Fe7Ga [I4/mmm] / r²SCAN / net spin moment: 2.22 Bohr magnetons per atom
Hf2TiSiO8 [I-4] / r²SCAN / high-frequency dielectric constant ε_∞: 4.72 / lowest optic-mode frequency ω_opt,min: 131 1/cm / highest Γ-point phonon frequency including LO–TO splitting: 955 1/cm / maximum principal refractive index n_max: 2.21 / largest principal Born effective charge of Hf: 5.91 e
W2AlSi3 [P4mm] / r²SCAN / bulk modulus: 217 GPa
RaIn4Se7 [Pmn2_1] / HSE / theoretical min. direct gap: 2.03 eV
Cu7Be6 [R-3m], (10-17) slab / r²SCAN / surface formation energy: 2.12 J/m^2
Dy6ReO12 [P2_1/c] / GGA-PBEsol (remark: 4f moments left out; the magnetic order is undecided) / largest atomic magnetic moment: 0.37 μ_B / μ_0M: 0.05 T / energy gain of the FM state over the most stable alternative spin configuration: 0.0 meV per magnetic atom
fluorapatite (calcium fluoride phosphate) / r²SCAN / formation energy: -3.26 eV per atom [experimental value: formation enthalpy -13744 kJ/mol for Ca10(PO4)6F2 (fluoroapatite, single crystal, 298 K)]
Ti4V2O11 [P-1] / r2SCAN+U / bulk modulus: 207 GPa
SrCu10O6 [Aea2] / r2SCAN+U / cell volume per atom: 14.1 Å3/atom
Ta2W2FeB4 [C2/m] / r²SCAN / bulk modulus: 312 GPa
Ba3Sc2IrO9 [P-3m1] / derived from Berry phases for the Born charges (r2SCAN) / largest principal Born effective charge of Sc: 5.10 e
Li2PdH6 [Fm-3m] / r2SCAN+rVV10 / density: 2.88 g/cc / energy relative to the most stable decomposition products: 47 meV atom⁻¹ / cohesion energy: 2.65 eV per atom
CaGeTe2 [Pm] / r2SCAN+rVV10 / cell volume per atom: 30.5 Å3/atom
SiP [Pm] / r²SCAN / density: 2.22 g/cc / energy relative to the most stable decomposition products: 57 meV atom⁻¹ / cohesion energy: 4.16 eV per atom [experimental value: SiP (Cmc21): density 2.4 g/cm³ (powder)]
PtAlGe [F-43m] / r²SCAN / bulk modulus: 141 GPa
iridium dioxide [Pa-3], (100) slab / r²SCAN / work function φ: 5.51 eV
YAl(BO3)2 [R-3], temperature: 300, grain: 20 / r²SCAN / lattice thermal conductivity along the most conductive direction at room temperature (BTE, r2SCAN): 12.53 W m⁻¹ K⁻¹ / isotope-pure κ_ph at room temperature, averaged over directions (BTE, r2SCAN): 11.71 W m⁻¹ K⁻¹ / Γ_4ph/Γ_total of heat-carrying phonons at room temperature (r2SCAN, BTE): 3.6 % / phonon MFP at 50% of cumulative κ_L at room temperature from the Boltzmann transport equation with r2SCAN: 49.9 nm / aa component of the lattice thermal conductivity tensor at room temperature (BTE with r2SCAN force constants): 12.53 W m⁻¹ K⁻¹ / lattice thermal conductivity along the b axis at room temperature (BTE, r2SCAN): 12.53 W m⁻¹ K⁻¹
BeSiAsP [Pmm2] / r²SCAN / net spin moment: 0.00 Bohr magnetons per atom
NaBiTeSe [R3m] / r²SCAN / density: 6.12 g/cc / energy relative to the most stable decomposition products: 6 meV atom⁻¹ / cohesion energy: 2.79 eV per atom
ScZrTc4 [P6_3mc], spin-orbit: if heavy / r2SCAN with the coupling to phonons / Sommerfeld coefficient γ (r2SCAN, SOC-corrected where applicable): 28.17 mJ/(mol K²)
Sc4SiB4S [P-6m2], (20-23) surface / r²SCAN / surface formation energy: 1.70 J/m^2
KGaAl2SnP4 [P6_3mc], (21-30) slab / r2SCAN+rVV10 / surface formation energy: 1.02 J/m^2
Si13C14P [R3], compare: mixture / DFT-LDA / volume V calculated within the local density approximation (LDA): 10.04 Å3/atom / LDA-calculated formation enthalpy ΔH_f at 0 K: -0.239 eV per atom
Ba6SrBi3F8 [P4/mmm], (102) slab / GGA-PBEsol / work function φ: 2.33 eV
TlYHgTe3 [Cmcm] / r²SCAN / shear modulus μ: 9 GPa / E: 24 GPa
Ra3Pd2S [Cmmm] / r²SCAN / shear modulus μ: 16 GPa / E: 41 GPa
CaTa3ON5 [Ama2], (011) slab / r²SCAN (remark: may be polar) / surface formation energy: 1.20 J/m^2
PaCoGe [Pnma], (211) slab, NSP calculation / r²SCAN / ionization potential: 3.76 eV
Zn3Sn [Fm-3m] / G0W0@r2SCAN / G0W0 electron lifetime at 2 eV: 13.2 fs / single-shot GW inelastic MFP of excited electrons at 2 eV: 22.3 nm / single-shot GW inelastic MFP of excited electrons at 5 eV: 4.5 nm / hot-hole lifetime at 2 eV (G0W0): 9.8 fs / inelastic mean free path (IMFP) of 2 eV holes from G₀W₀: 12.5 nm
BaCa2Cd6P6 [P-31m] / r²SCAN / energy separation to the next conduction band at the CBM: 0.22 eV / minimum VB1–VB2 splitting over states near the VBM: 0.00 eV / m_h* along the lightest direction: 0.35 m_e / largest principal effective mass of holes: 0.72 m_e / magnitude of the exchange splitting of the valence band edge: 0.00 eV / vertical energy spacing from the valence band edge to the next band below: 0.00 eV
NaPaRu8P24 [Pm-3] / r²SCAN / cell volume per atom: 15.3 Å3/atom
V6GeSi [Pm-3] / r²SCAN (remark: the magnetic order is undecided) / largest atomic magnetic moment: 0.16 μ_B / μ_0M: 0.15 T / magnitude of the spin polarization at the Fermi level: 43 % / energy gain of the FM state over the most stable alternative spin configuration: 3.6 meV per magnetic atom